Formula  System  Functional  Remark  (+2/+1) charge-transition level measured from the valence-band top of bixbyite In$_{2}$O$_{3}$ [eV]
In-site Zn complexed with added H near the boundary between amorphous Al$_{2}$O$_{3}$ and the (001) face of bixbyite In$_{2}$O$_{3}$  distance to interface 1: 3.9 Å, bixbyite In$_{2}$O$_{3}$ side  HISS  one site in one model; a metastable level in HSE06; involves a charge at which the stack's own anions bond to each other; the same calculation in HSE06 missed its lab check  1.35